First-principles data

reaction Ni(CH2CHCH2)(Cp)* → Ni(cyclo[CCHCHCHCH])(CH2CHCH2)* + H* on Ni-terminated δ-Ni2Si(100) (axes b < a < c)
functional: harmonic transition-state theory on r2SCAN+rVV10//rev-vdW-DF2
remark: the same calculation in rev-vdW-DF2 missed its lab check on barriers; close to its periodic image, so may depend on the cell's size; the barrier may be too low, as DFT didn't follow the whole path
decadic logarithm of the forward rate coefficient in s⁻¹ at 200 °C: -0.2
decadic logarithm of the forward rate coefficient in s⁻¹ at 300 °C: 2.2
decadic logarithm of the forward rate coefficient in s⁻¹ at 400 °C: 3.9
common logarithm of the rate constant of the back reaction in s⁻¹ per site, at 300 °C and unit coverages: 1.8
log10 of the reaction probability per incident gas molecule at 300 °C: 0.0

dissociation of adsorbed MoO2 into adsorbed MoO and O on Mo(110)
functional: RPBE//rev-vdW-DF2
remark: this method puts whole depositions too far uphill
surface reaction energy ΔE, each adsorbate in its own cell: -0.07 eV

α-cristobalite SiO2(101) with 4.9 single silanols per nm², band of the bend of OH bonded to Si (the 2nd highest in wavenumber of 3 such; one mode per cell) at the reacting site after the step O-H* + Mo(NtBu)2(NMe2)2 → O-Mo(NtBu)2(NMe2)* + HNMe2, 1.6 nm² cell
functional: PBEsol
remark: not checked against measurements; the product may have lower forms; rough, from few k-points
I_IR per cell (in-plane, x + y): 62 km/mol

InN, Al atom occupying an In lattice site (Al_{In}), charge state 0, defect concentration 1×10²⁰ cm⁻³, orientational average
functional: PBEsol (partly with r2SCAN force constants) + T-matrix and Boltzmann transport
remark: the same calculation in r2SCAN missed its lab check; the host's gap nearly or wholly closes in this functional
phonon thermal conductivity at 300 K with the defect's mass mismatch but unchanged force constants: 68.8 W/(m K)
phonon thermal conductivity at 300 K with defect-induced force-constant changes but no mass difference: 82.1 W/(m K)

AsH3/CoSi2(111) adsorption system, bare substrate with Si-Co-Si trilayer termination, intact molecule, surface coverage 0.91 nm^-2
functional: rev-vdW-DF2
remark: not checked against measurements
adsorption energy, defined as E(adsorbate/surface) − E(surface) − E(free adsorbate): -1.00 eV

diamond cubic Si (space group Fd-3m), interstitial Y, net spin 2 μB at charge +1 and 3 μB at charge 0
functional: HSE06
remark: the spin is unsure; from an extrapolated curve; such barriers missed their lab check, and real ones can be far lower
classical barrier for electron capture at charge state +1 (configuration-coordinate diagram): 0.15 eV

wurtzite AlN (space group P63mc), vacancy of Al, net spin 3 μB at charge 0 and 2 μB at charge -1
functional: HISS
remark: such values missed their lab check
E_em^vert (e⁻ capture, initial q = 0): 3.35 eV
vertical photoionization energy for electron emission from charge state -1: 4.99 eV
vertical emission energy for radiative capture of a hole by the defect in charge state -1: 1.63 eV
vertical hole photoionization energy of the defect in charge state 0: 3.27 eV

alpha-phase Al2O3 with a clean exposed (0001) plane, ordered monolayer of the thiol C12H26S (R-SH → RS* + H*, R = dodecyl, H* on a surface anion), coverage 3.41 molecules nm⁻², 2 per surface cell
functional: r2SCAN+rVV10 on rev-vdW-DF2 geometries
remark: not checked against measurements
SAM formation energy per molecule vs the unfunctionalized surface and gas-phase precursor (negative if exothermic): -2.44 eV

MnP-type PtSi(010) + 1 adsorbed F atom per cell, in-plane cell area 134 Å²
functional: PBEsol + Boltzmann transport
remark: the same calculation in r2SCAN missed its lab check on pure metals
surface diffuseness 1 − p (0 = fully specular): 0.521
direction-averaged (ρ − ρ_bulk)·d per surface of a thick film: 15.61 μΩ cm nm
thickness-normalised excess resistivity Δρ·d for one surface of a thick film, current in the [100] direction: 16.99 μΩ cm nm
thickness-normalised excess resistivity Δρ·d for one surface of a thick film, current in the [001] direction: 14.29 μΩ cm nm
diffuse scattering cross-section per defect, σ_diff: 30.6 Å²
ρt (defective) − ρt (clean), scaled to an areal defect density of 1 nm⁻²: 9.15 μΩ cm nm

interstitial oxygen in amorphous indium zinc oxide (In:Zn = 1:3), at a site where it rests at charge 0 as a peroxide ion, with O bonded to Zn at 1.94 Å, Zn at 2.08 Å, Zn at 2.15 Å, and O bonded to Zn at 1.99 Å, Zn at 2.14 Å, Zn at 2.29 Å, Fermi level at the conduction band minimum, against ½O2
functional: r2SCAN
remark: a learned potential made the glass; not checked against measurements, and a related check on crystals missed; one site in one model
energy required to form the defect in charge state 0: 0.64 eV

wurtzite GaN (space group P63mc), Mg on Ga's site next to a vacancy of N, in its lowest form at each charge
functional: r2SCAN
remark: not checked against measurements
ΔV_rel (q = +2, E_F = E_V): 12.3 Å^3
relaxation volume in charge state +2 with the Fermi level at the conduction band minimum: 23.8 Å^3
sensitivity of the defect formation energy to biaxial tensile strain in the (001) plane, charge state +2, electron chemical potential at the VBM: -303 meV/%
strain sensitivity of the defect formation energy under [100] uniaxial tensile stress, signed minimum over orientations (q = +2, Fermi level at VBM): -117 meV/%
formation energy change per unit tensile strain under [100] uniaxial stress, highest value over orientations, q = +2, E_F at the valence band maximum: -95 meV/%

amorphous In-Ga-Zn-O (In:Ga:Zn = 1:3:2), O atom (bonded to 1 In, 1 Ga and 1 Zn; 3.94 Å from the defect) at interstitial H (charge -1; as a hydroxyl; nearest metals Zn at 2.2 Å, Ga at 2.5 Å, Ga at 2.7 Å, In at 2.8 Å and Ga at 3.0 Å)
functional: HSE06 on r2SCAN geometries
remark: such values missed their lab check; a learned potential made the glass; it may ionize in a larger cell; metals trap two of the electrons, and in HSE06 such forms are almost never as stable as charge +1; includes a lasting rearrangement of the glass
electric quadrupole coupling constant C_Q of the O-17 nucleus: 3.95 MHz

single Ga atom on free-standing monolayer 1H-WS2 with a V_WS3 vacancy complex (one W and three neighbouring S, cut from the upper face)
functional: HSE06+rVV10 on r2SCAN+rVV10 geometries
remark: not checked against measurements; a trap on the path costs more to leave; from below, a trap on the path costs more to leave; leaving the opening costs more
through-layer migration barrier for an atom landing on the upper face, relative to its landing site: 0.30 eV
E_b(bottom→top) through the sheet, referenced to the landing site: 0.22 eV

CaCu5-type LaCu5
functional: PBEsol + Boltzmann transport
remark: the same calculation in r2SCAN missed its lab check; the phonons aren't converged
a-axis phonon-limited resistivity at 373 K: 38.6 μΩ cm
phonon-limited electrical resistivity along c at 373 K: 18.1 μΩ cm
phonon-limited electrical resistivity at 373 K, averaged over directions: 28.1 μΩ cm

gas-phase reaction TiF4 + HCOOH → Ti(HCOO)F3 + HF
functional: ωB97X-D3(BJ)
ΔS‡(298 K, 1 bar) relative to separated reactants on the singlet surface: -154.3 J/(mol K)
ΔZPE‡ (singlet, relative to separated reactants): 0.3 kJ/mol

N2 on NH-precovered Rh(111) (7.9 NH/nm²), surface cell area 1.01 nm²
functional: optB88-vdW//rev-vdW-DF2
remark: the same calculation in rev-vdW-DF2 missed its lab check on clean surfaces
energy of adsorption (negative = exothermic): -0.24 eV
change in adsorbate binding energy from the clean surface (positive = weakened, negative = strengthened): 0.39 eV